Computed values

1. Fe15PdB8 (Imm2): r²SCAN unit-cell edge length a 7.244 Å, length of lattice vector b 8.526 Å, unit-cell parameter c 7.254 Å